First-principles data

formula  symmetry  case  theory  result
Sr23HgZr4O32  Cmmm  no spin  PBE0  V/N 17 A^3/atom
CdBi2O4  P2_1/c  -  DFT-HSE06  calculated band gap E_g 3.7 eV